Calculations on a surface Al atom (bonded to 3 O, and to N of the adsorbate; 0.3 Å above the adsorbate-free surface's top heavy atom; one of 2 alike) beside intact adsorbed Ta(NtBu)(NEt2)3 on bare α-Al2O3(0001) (coverage 0.73 per nm²) with PBEsol ΔSCF on r²SCAN+rVV10 geometries (remark: its lab check passed, but had no case like this; partly dissociated, with a bond stretched by over 18%; its calibration, in a metal, may not carry over) yield an EB(Al 2p3/2) (adsorbate-free surface E_vac = 0, calibrated to one experimental line) of 77.56 eV.

Calculations on an Al atom (in C4H10AlO; bonded to O and C, and to 2 Al of the surface) of the adsorbed product of the step AlMe2(OiPr) → AlMe(OiPr)* + Me* on bare Al(111) surface (θ = 0.91 nm⁻²) with r²SCAN ΔSCF on r²SCAN+rVV10 geometries (remark: its lab check passed, but had no case like this; the product may have lower forms) yield an Al 2p3/2 core-level binding energy relative to EF (calibrated against one experimental peak) of 72.96 eV, an Al 2p3/2 CLS relative to the substrate component of 0.31 eV, an initial-state contribution to the Al 2p3/2 core-level shift relative to the substrate peak of 0.00 eV and a relaxation contribution to the Al 2p3/2 chemical shift with respect to the substrate peak of 0.31 eV.

Calculations on a surface Al atom (bonded to F and 3 N; 1.7 Å below the adsorbate-free surface's top heavy atom; one of 3 alike) beside intact adsorbed aniline on AlN(0001) with 75% F coverage relative to the top-layer Al sites (θ = 1.00 nm⁻²) with HSE06 ΔSCF on r²SCAN+rVV10 geometries (remark: its lab check passed, but had no case like this; the slab has an unscreened polarization field; the slab's own field lowers the top's lines by roughly 0.55 eV against the substrate's; its calibration, in a metal, may not carry over; a bond of the surface opens) yield an EB(Al 2p3/2) (adsorbate-free surface E_vac = 0, calibrated to one experimental line) of 79.73 eV.